| compound | case | method | remark | total energy minus the combined energy of 0.25 KTaO3 and 0.75 KNbO3, each in the perovskite structure [meV per formula unit] |
|---|---|---|---|---|
| KTaO3 (perovskite, 8 f.u. cell, 6 Nb in place of Ta) | one quasi-random cell, stress-free | HSE06 on r2SCAN+rVV10 geometries | not checked against measurements | 8.6 |